- hydroxylated m-ZrO₂(1̄11) at a bridging OH coverage of 4.5 nm⁻², O atom (bonded to Mo; accepting an H bond from O) of intact adsorbed MoO2Cl2, areal coverage of 0.75 per square nanometer: PBEsol ΔSCF on r2SCAN+rVV10 geometries (remark: not checked against measurements; a bond of the surface opens) O 1s XPS chemical shift referenced to the O atom bonded to Mo in the free MoO₂Cl₂ molecule -2.78 eV
- clean C54-TiSi₂(001) slab, C atom (bonded to 3 H and S) of intact adsorbed MeSH, areal coverage of 0.64 per square nanometer: PBEsol ΔSCF on r2SCAN+rVV10 geometries (remark: its lab check passed, but had no case like this; the thin slab distorts; the surface is metastable, as it has a lower form) C 1s binding energy (referenced to the Fermi level, calibrated to one measured line) 285.58 eV
- hydroxylated bixbyite In₂O₃(111) slab with 3.4 OH_br per nm² plus 4.5 adsorbed HCl per nm², removal of one surface atom as H2O(g), lateral cell area of 1.78 nm²: rev-vdW-DF2//r2SCAN+rVV10 (remark: not checked against measurements; a rebuilt layer, which a real surface needn't reach; an upper bound) removal energy at the easiest site found, with any ligands taken from the surface 0.67 eV
- zinc-blende AlAs (space group F-43m), C on Al's site, neutral, 1 unpaired electron: PBEsol (partly with r2SCAN force constants) + T-matrix and Boltzmann transport (remark: the same calculation in r2SCAN missed its lab check; leaves out scattering by the defect's spin or reorientation; the change in the bonds probably reaches beyond the atoms calculated; from a small supercell, whose images affect the defect strongly) κ_ph (T = 300 K, n_def = 1 × 10¹⁷ cm⁻³) 70.5 W/m·K, κ_lat(300 K) at a defect concentration of 1×10¹⁸ cm⁻³ 70.0 W/m·K, κ_L at room temperature with 1 × 10¹⁹ defects/cm³ 65.9 W/m·K, κ_L at room temperature with 1 × 10²⁰ defects/cm³ 45.7 W/m·K, lattice part of the thermal conductivity at room temperature with 1 × 10²¹ defects per cm³ 19.6 W/m·K
- a shorted capacitor of tetragonal (P4mm) PbTiO3 (001) between SrO-ended SrRuO3(001) electrodes, 17 cation planes thick, ending in TiO2, cubic perovskite SrRuO3 strained to fit the film, abrupt single-domain model, with Hf in place of all the outermost cations at its top interface, polarized away from the top interface, planes counted from the interface that the polarization points away from: r2SCAN+rVV10 (remark: not checked against measurements) mean cation Bader charge q_Bader in cation plane 7 2.31 e, mean cation Bader charge q_Bader in cation plane 8 1.44 e, mean cation Bader charge q_Bader in cation plane 9 2.31 e, mean cation Bader charge q_Bader in cation plane 10 1.44 e, mean cation Bader charge q_Bader in cation plane 11 2.31 e, mean cation Bader charge q_Bader in cation plane 12 1.43 e
- bare noncrystalline Al₂O₃, aniline adsorbed, lateral cell area: 1.11 nm²: r2SCAN+rVV10 (remark: one patch of a glass that a learned potential made) change in the cell's dipole moment on adsorption (positive if its positive end points outward) 0.77 e Å, ZPE correction to the adsorption energy 0.09 eV, entropy of adsorption in the harmonic approximation at 250 °C and 1 bar -189 J/(mol K)
- amorphous SiC:H with a hydrogen content of 42 at.% (simulation cell Si₄₀C₄₄H₆₀), reaction Si-H + NH3 → Si-NH2 + H2 of one molecule with one Si-H bond, one site selected as typical, initial bond length 1.49 Å, attacked Si linked to 2 H and 2 C, leaving-group H to 1 Si: r2SCAN on r2SCAN+rVV10 geometries (remark: barely checked against measurements; the glass is a bond-switching model; probably about 0.2 eV too low, to judge by coupled cluster on molecules) energy of the activated complex relative to the free gas and the bare glass 2.23 eV, E_TS − E(lowest state of the molecule beside the bond) 2.05 eV
- gaseous SiMe3(OPh), name: trimethyl(phenoxy)silane: binary-encounter-Bethe (BEB) theory on Hartree-Fock orbitals with an ωB97M-V threshold (remark: not checked against measurements) Maxwellian electron-impact ionization rate coefficient at T_e = 2 eV 6.8e-16 m³/s, Maxwellian electron-impact ionization rate coefficient at T_e = 3 eV 5e-15 m³/s, Maxwellian electron-impact ionization rate coefficient at T_e = 5 eV 3.1e-14 m³/s, Maxwellian electron-impact ionization rate coefficient at T_e = 10 eV 1.7e-13 m³/s
- diamond-cubic Ge (space group Fd-3m), B on Ge's site, charge -1, no free-carrier scattering, 1e20 defects/cm³: r2SCAN + T-matrix and Boltzmann transport (remark: this method missed its lab check on dopants that give free carriers) average rate of phonon scattering by defects at 0.5 THz 0.0099 ns⁻¹, average rate of phonon scattering by defects at 1 THz 0.17 ns⁻¹, average rate of phonon scattering by defects at 1.5 THz 1.2 ns⁻¹, average rate of phonon scattering by defects at 2 THz 9.7 ns⁻¹, average rate of phonon scattering by defects at 3 THz 60 ns⁻¹, average rate of phonon scattering by defects at 4 THz 80 ns⁻¹
- unfunctionalized Cu₂O(111), ordered monolayer of the carboxylic acid C12H22O2 (R-COOH → RCOO* + H*, R = undec-10-enyl, H* on a surface anion), areal density 4.84 nm⁻², 3-molecule supercell: rev-vdW-DF2 (remark: this kind of calculation missed its lab check; a non-stoichiometric surface may be more stable; not every molecule is bonded to the surface; protons moved, so the layer isn't quite the equation's product; includes a rearrangement of the surface) z_max(molecules) − z_max(uncoated surface), excluding H atoms 13.6 Å
- amorphous InGaZnO₄, O atom (bonded to 1 In, 1 Ga and 2 Zn at 1.85 to 2.53 Å), pristine, quenched model 8: r2SCAN (remark: such values missed their lab check; a learned potential made the glass) C_Q (e²qQ/h) of ¹⁷O -2.85 MHz, quadrupole asymmetry parameter η 0.66
- α-cristobalite SiO₂ (101) with silanol number α_OH = 4.9 nm⁻² (single silanols), N atom (in C11H24N3Zr; bonded to H, 2 C and Zr; donating an H bond to O) of reacted ZrCp(NMe2)3 (turned into C11H24N3Zr (with H from the slab, on O)), areal coverage of 0.61 per square nanometer: r2SCAN+rVV10 (remark: other products may be lower) nitrogen–hydrogen bond length 1.02 Å, N-C bond length (min) 1.47 Å, distance from N to its farthest bonded C neighbor 1.48 Å, nitrogen–zirconium bond length 2.50 Å, donated H-bond length (H···O) 2.22 Å, height above the topmost non-hydrogen atom of the adsorbate-free surface 1.6 Å
- CO₂* on Si-terminated TaSi₂(101̄2): r2SCAN+rVV10//rev-vdW-DF2 (remark: the same calculation in rev-vdW-DF2 missed its lab check on binding energies; the surface itself rearranges; some starts fell apart, so it may be short-lived) adsorption Gibbs free energy ΔG_ads(T, p) at T = 200 °C and p = 10 Pa, harmonic approximation 0.42 eV, adsorption Gibbs free energy ΔG_ads(T, p) at T = 300 °C and p = 10 Pa, harmonic approximation 0.68 eV, adsorption Gibbs free energy ΔG_ads(T, p) at T = 400 °C and p = 10 Pa, harmonic approximation 0.93 eV
- monoclinic HfO2(010) between TiN(001) electrodes with 3.7 more O per nm², O atom (bonded to 3 Hf at 2.00 to 2.08 Å; 3.1 Å from the defect's centre; 4.4 Å into the monoclinic HfO2(010) from the electrode's outer plane) at interstitial O (1.7 Å into the monoclinic HfO2(010) from the electrode's outer plane) in a stack: r2SCAN ΔSCF (remark: atoms' shifts narrowly missed their lab check; one small model of the interface; includes a wider rearrangement of the stack) O 1s core-level shift relative to the same atom in the defect-free structure 0.29 eV
- •O≡Hf3 center near the interface of a-HfO₂ with single-layer MoS₂, 2.0 Å from interface 1 on the amorphous HfO₂ side: HSE06+D3(BJ) (remark: one site in one model; the carrier is trapped on other atoms nearby) total spin magnetisation in charge state 0 1 μ_B, nearest-neighbor distance of the O atom, to Hf, charge state 0 2.122 Å, IAO charge of the O atom, charge state 0 -0.87 e, largest atomic Hirshfeld spin population, on O, charge state 0 0.79 μ_B
- the reaction Ti(CH3)(Cp)* → Ti(Cp)* + CH3* on Si-terminated TiSi(210) (axes b < c < a): rev-vdW-DF2 (remark: this method missed its lab check) E_TS − E_IS, with the adsorbed reactant as initial state 1.26 eV